Formula; System; Method; Remark; Arrhenius activation energy of the surface reaction starting from the adsorbed state at 400 °C [eV]; lg(k/s⁻¹) for the reaction starting from the adsorbed state, 400 °C; log10 of the reverse rate constant in s⁻¹ at 400 °C; Arrhenius desorption energy E_des of the gaseous product, T = 400 °C [eV]; log10(k_des/s⁻¹) of the gaseous product at 400 °C; log10 of the reaction probability at 400 °C
a-SiO2 with an OH site density of 4.1 sites/nm²; "reaction O-H* + MoO2Cl2 → O-MoO2Cl* + HCl at a full inhibitor layer of (dimethylamino)trimethylsilane (bound by SiMe3(NMe2) + H* → SiC3H9* + C2H7N; 2.8 per nm²), less one molecule per cell,, 1.45 nm² cell, gas at 10 Pa"; transition-state theory on HSE06-D3(BJ)//r2SCAN+rVV10; "not checked against measurements; one patch of a glass that a learned potential made; the slab has a lower form; with estimated vibrations"; 0.81; 7.1; 9.2; 0.29; 12.8; -5.8